First-principles data

Within PET-OMAD-S+D3(BJ) (machine-learned potential), B2Cl3I3 [P-6, no. 174] is found to have an elastic constant C44 of 1.35 GPa and a Poisson's ratio (Voigt–Reuss–Hill average) of 0.291.
ScTiIr2 [P4/mmm, no. 123] was studied in PET-OMat-S (machine-learned potential), where its elastic constant C44 equals 71.35 GPa, its Poisson's ratio (Voigt–Reuss–Hill average) equals 0.313, its v_L (polycrystal) equals 4.758 km/s, its v_t (polycrystal) equals 2.481 km/s and its elastic-constant Debye temperature T_D equals 327.3 K.
Pt3CuGe6 [R-3m, no. 166] was studied in PET-OMat-S (machine-learned potential), where its elastic constant C44 equals 21.11 GPa, its Poisson's ratio (Voigt–Reuss–Hill average) equals 0.388, its v_L (polycrystal) equals 3.839 km/s, its v_t (polycrystal) equals 1.642 km/s and its elastic-constant Debye temperature T_D equals 210.5 K.
Pt5Ag [P-62m, no. 189] was studied in EAM (force field), where its elastic constant C44 equals 42.73 GPa, its Poisson's ratio (Voigt–Reuss–Hill average) equals 0.390, its v_L (polycrystal) equals 4.139 km/s, its v_t (polycrystal) equals 1.758 km/s and its elastic-constant Debye temperature T_D equals 238.8 K.
Within MACE-MPA-0 (machine-learned potential), Fe4MnPd2Ni [P4/mmm, no. 123] is found to have an elastic constant C44 of 96.93 GPa, a Poisson's ratio (Voigt–Reuss–Hill average) of 0.305, a v_L (polycrystal) of 5.050 km/s, a v_t (polycrystal) of 2.676 km/s and an elastic-constant Debye temperature T_D of 378.8 K.
GdCu2Al3 [P6/mmm, no. 191] was studied in PET-OMat-S (machine-learned potential), where its elastic constant C44 equals 73.29 GPa, its Poisson's ratio (Voigt–Reuss–Hill average) equals 0.220, its v_L (polycrystal) equals 5.457 km/s, its v_t (polycrystal) equals 3.269 km/s and its elastic-constant Debye temperature T_D equals 419.4 K.
EuIr2Sb2 [I4/mmm, no. 139] was studied in SevenNet-l3i5 (machine-learned potential), where its elastic constant C44 equals 14.91 GPa, its Poisson's ratio (Voigt–Reuss–Hill average) equals 0.411, its v_L (polycrystal) equals 2.884 km/s, its v_t (polycrystal) equals 1.122 km/s and its elastic-constant Debye temperature T_D equals 133.3 K.
VMn2Al5 [I4/mmm] was studied in SevenNet-l3i5 (machine-learned potential), where its elastic constant C44 equals 61.16 GPa, its Poisson's ratio (Voigt–Reuss–Hill average) equals 0.337, its v_L (polycrystal) equals 6.351 km/s, its v_t (polycrystal) equals 3.150 km/s and its elastic-constant Debye temperature T_D equals 438.4 K.
Ca5In4Al [P4/mmm, no. 123] (at the lattice parameters of Ca5Mg4Al) was studied in PET-OMAD-S (machine-learned potential), where its elastic constant C44 equals 29.43 GPa, its Poisson's ratio (Voigt–Reuss–Hill average) equals 0.256, its v_L (polycrystal) equals 3.432 km/s, its v_t (polycrystal) equals 1.966 km/s and its elastic-constant Debye temperature T_D equals 211.9 K.
Within CHGNet 0.3.0 (machine-learned potential), YNi2TaO6 [R3, no. 146] (at the lattice parameters of ScNi2TaO6) is found to have an elastic constant C44 of 56.80 GPa, a Poisson's ratio (Voigt–Reuss–Hill average) of 0.392, a v_L (polycrystal) of 5.817 km/s, a v_t (polycrystal) of 2.453 km/s and an elastic-constant Debye temperature T_D of 369.6 K.
W6PtNi [P4/mmm, no. 123] was studied in MACE-MPA-0 (machine-learned potential), where its elastic constant C44 equals 97.42 GPa, its Poisson's ratio (Voigt–Reuss–Hill average) equals 0.378, its v_L (polycrystal) equals 4.613 km/s, its v_t (polycrystal) equals 2.045 km/s and its elastic-constant Debye temperature T_D equals 277.7 K.
Within PET-OMat-S (machine-learned potential), Ca3Ag2Al [P4/mmm] is found to have an elastic constant C44 of 24.46 GPa, a Poisson's ratio (Voigt–Reuss–Hill average) of 0.283, a v_L (polycrystal) of 3.978 km/s, a v_t (polycrystal) of 2.188 km/s and an elastic-constant Debye temperature T_D of 245.8 K.
Within SevenNet-l3i5 (machine-learned potential), W8SiC3 [R-3m, no. 166] is found to have an elastic constant C44 of 68.75 GPa, a Poisson's ratio (Voigt–Reuss–Hill average) of 0.406, a v_L (polycrystal) of 4.824 km/s, a v_t (polycrystal) of 1.915 km/s and an elastic-constant Debye temperature T_D of 271.3 K.
Within PBEsol, K2LiMnH6 [P-3m1, no. 164] is found to have an elastic constant C44 of 4.71 GPa, a maximum site-projected spin moment of 2.036 μB, a spin-orbit-induced magnetic anisotropy energy (positive for an easy axis) of -0.086 meV atom⁻¹, a magnetocrystalline anisotropy constant K (K > 0 for an easy axis) of -1.039 MJ/m³, a Poisson's ratio (Voigt–Reuss–Hill average) of 0.245 and a v_L (polycrystal) of 4.166 km/s.
Within SevenNet-l3i5 (machine-learned potential), Mg6CuGa2 [P-62m, no. 189] is found to have an elastic constant C44 of 15.44 GPa, a Poisson's ratio (Voigt–Reuss–Hill average) of 0.370, a v_L (polycrystal) of 4.443 km/s, a v_t (polycrystal) of 2.020 km/s and an elastic-constant Debye temperature T_D of 251.7 K.
Within GFN1-xTB (tight binding), TaW7 [P4/mmm] is found to have an elastic constant C44 of 200.9 GPa, a Poisson's ratio (Voigt–Reuss–Hill average) of 0.293, a v_L (polycrystal) of 5.372 km/s, a v_t (polycrystal) of 2.906 km/s and an elastic-constant Debye temperature T_D of 378.5 K.
Rb2SiH6 [Fm-3m, no. 225] was studied in r2SCAN, where its elastic constant C44 equals 11.29 GPa, its Poisson's ratio (Voigt–Reuss–Hill average) equals 0.266, its v_L (polycrystal) equals 3.625 km/s, its v_t (polycrystal) equals 2.047 km/s and its elastic-constant Debye temperature T_D equals 276.2 K.
Zr4AgIn3 [P4/mmm] was studied in SevenNet-0 (machine-learned potential), where its elastic constant C44 equals 44.75 GPa, its Poisson's ratio (Voigt–Reuss–Hill average) equals 0.395, its v_L (polycrystal) equals 4.155 km/s, its v_t (polycrystal) equals 1.728 km/s and its elastic-constant Debye temperature T_D equals 207.9 K.
Within PET-MAD-S 1.6 (machine-learned potential), Zr4MoGe3 [I4/mcm] is found to have an elastic constant C44 of 38.92 GPa, a Poisson's ratio (Voigt–Reuss–Hill average) of 0.289, a v_L (polycrystal) of 5.236 km/s, a v_t (polycrystal) of 2.852 km/s and an elastic-constant Debye temperature T_D of 358.4 K.
SrCa3Au4 [P3m1] was studied in PET-OMAD-S (machine-learned potential), where its elastic constant C44 equals 10.35 GPa, its Poisson's ratio (Voigt–Reuss–Hill average) equals 0.367, its v_L (polycrystal) equals 2.487 km/s, its v_t (polycrystal) equals 1.141 km/s and its elastic-constant Debye temperature T_D equals 124.8 K.
Within MACE-MPA-0 (machine-learned potential), Sc2CoIn [P4/mmm] is found to have an elastic constant C44 of 51.57 GPa, a Poisson's ratio (Voigt–Reuss–Hill average) of 0.308, a v_L (polycrystal) of 4.818 km/s, a v_t (polycrystal) of 2.538 km/s and an elastic-constant Debye temperature T_D of 317.1 K.
Within PET-MAD-S 1.6 (machine-learned potential), YInS2 [R-3m, no. 166] is found to have an elastic constant C44 of 23.27 GPa, a Poisson's ratio (Voigt–Reuss–Hill average) of 0.269, a v_L (polycrystal) of 4.480 km/s, a v_t (polycrystal) of 2.520 km/s and an elastic-constant Debye temperature T_D of 282.5 K.
Within r2SCAN, GaAlAsSb [P3m1] (on the lattice of GaAlPSb) is found to have an elastic constant C44 of 30.16 GPa, a Poisson's ratio (Voigt–Reuss–Hill average) of 0.291, a v_L (polycrystal) of 5.065 km/s, a v_t (polycrystal) of 2.752 km/s and an elastic-constant Debye temperature T_D of 313.7 K.
Within PET-MAD-S 1.6 (machine-learned potential), CsCuF6 [R-3, no. 148] is found to have an elastic constant C44 of 0.75 GPa, a Poisson's ratio (Voigt–Reuss–Hill average) of 0.356, a v_L (polycrystal) of 2.088 km/s, a v_t (polycrystal) of 0.988 km/s and an elastic-constant Debye temperature T_D of 129.3 K.